Simulation summary

[r²SCAN+rVV10//rev-vdW-DF2] *AlI2 → *AlI + *I on Ni2Al3(10-11) (Al-terminated) (remark: this method puts whole depositions too far uphill): reaction energy (each species adsorbed separately) = -0.69 eV
[r²SCAN+rVV10//rev-vdW-DF2] C2H6* → 2 CH3* on Al-terminated NiAl(100) (remark: not checked against measurements): reaction energy (each species adsorbed separately) = -1.16 eV
[optB88-vdW//rev-vdW-DF2] the reaction SiH3CH3* → SiH2CH3* + H* on Si-terminated MnP-type RhSi(011) (axes b < a < c) precovered with 4.4 PF3 per nm², 1.58 nm² cell (remark: not checked against measurements): reaction energy (each species adsorbed separately) = -0.32 eV
[optB88-vdW//rev-vdW-DF2] step from cyclo[C(O)CCH2CHCHCCHCH]* and O* (initial state) to cyclo[C(O)CCHCHCHCCHCH]* and OH* (final state) on the Rh(100) facet (remark: not checked against measurements): reaction energy (each species adsorbed separately) = -0.06 eV